First-principles data

Na3CeF7 (space group Cm) by r²SCAN + spin-orbit coupling => VB spin splitting 4 meV, conduction-band spin splitting 5 meV
SrPd$_{4}$Si$_{2}$ (space group P4$_{2}$/mnm) by r²SCAN => average atomic basin volume of strontium from Bader analysis 16.6 Å3, average atomic basin volume of palladium from Bader analysis 18.4 Å3, average atomic basin volume of silicon from Bader analysis 14.3 Å3
Na2PbUF8 (space group Pmmm) by r²SCAN+U => magnetic moment 0.00 μB per atom
LiAuGa$_{2}$Se$_{4}$ (space group I$\bar{4}$) by r²SCAN => formation energy per atom -0.72 eV per atom
Y$_{3}$Ge$_{2}$S (space group Immm) by r²SCAN => cell volume per atom 24.0 Å³ per atom
Y2MnB6 (space group Pbam) by r²SCAN => manganese electric field gradient (V$_{zz}$) 6.03 ×10²¹ V/m², EFG asymmetry parameter η at the Mn site 0.68, abs(C$_{Q}$) for Mn 48.1 MHz, Mn NQR frequency ν$_{NQR}$ (highest line) 13.4 MHz
VOCl$_{3}$ (space group Pnma) by r²SCAN+rVV10 => electron effective mass along the b axis 8.1 m_0, m$_{e}$* along a 23 m_0, electron mass parallel to the c-axis 36 m_0
BaW$_{2}$P$_{2}$ (space group I4/mmm) by r²SCAN (remark: elastically unstable) => mass density 9.00 g/cc
ScHf$_{2}$NiIr$_{2}$Al$_{3}$ (space group Amm2) by r²SCAN => elastic stiffness C44 70.3 GPa, elastic stiffness C55 112 GPa, elastic stiffness C66 102 GPa
Sc$_{3}$SiTe$_{2}$ (space group C2/m) by r²SCAN => CIELAB lightness L* 68, a* 3, b* coordinate in CIELAB colour space 2, C*$_{ab}$ 4
SrCaPd$_{2}$In$_{4}$ (space group Amm2) by r²SCAN => elastic stiffness C11 92.1 GPa, elastic stiffness C12 60.0 GPa, elastic stiffness C13 36.8 GPa, elastic stiffness C22 106 GPa, elastic stiffness C23 42.1 GPa, elastic stiffness C33 77.3 GPa
Ti$_{6}$PdGaN$_{2}$ (space group Fm$\bar{3}$m) by r²SCAN => 4p-projected electron count per Ga site in the occupied bands 2.8, E$_{F}$-referenced center of mass of the occupied Ga 4p partial DOS -2.56 eV, 2p-projected electron count per N site in the occupied bands 4.2, E$_{F}$-referenced center of mass of the occupied N 2p partial DOS -5.63 eV
Sc6Ni5Zn (space group Cmmm) by r²SCAN => mean interband ε″ (800–2500 nm) 17
Mg$_{2}$NiRh$_{5}$B$_{2}$ (space group P4/mbm) by r²SCAN => formation energy per atom -0.49 eV per atom
C$_{20}$H$_{18}$Br$_{2}$O$_{4}$ (space group P$\bar{1}$) by r²SCAN+rVV10 => splitting of the top two valence bands 0.41 eV
Ag$_{2}$B$_{4}$O$_{7}$ (space group P$\bar{1}$) by r²SCAN => electron m* at 4° relative to the a–b plane normal 0.62 m_0, electron effective mass at 7° from the a axis 0.64 m_0, effective electron mass along a direction 6° from [010] 0.71 m_0